Simulation summary

Calculations on a (110)-oriented MnCo$_2$Ni surface (No. 25) (slab thickness = 8.2 Å) with r²SCAN+rVV10 yield a theoretical band gap of 0.0 eV.
Calculations on a (311)-oriented bcc V surface (slab thickness = 4.1 Å) with PBE yield a theoretical band gap of 0.0 eV. Measurements on bulk V (Im-3m) find a band gap of 0 eV (a metal, no gap).
With LDA, we obtain for zinc-blende GaN (F-43m) a theoretical band gap of 1.9 eV. In the lab, it shows a band gap of 3.3 eV (zincblende, 0 K).
With PBE+U, we obtain for a (110)-oriented anatase TiO$_2$ surface (slab thickness = 5.4 Å) a theoretical band gap of 3.2 eV. In the lab, bulk TiO2 (anatase, I41/amd) shows a band gap of 3.2 eV (bulk).